Simulation summary

1. monoclinic Se2S [P2_1], (001)-plane biaxial strain: -3.6%, cell clamped out of plane: GLLB-SC hole conductivity effective mass (directional harmonic mean) 1.252 m₀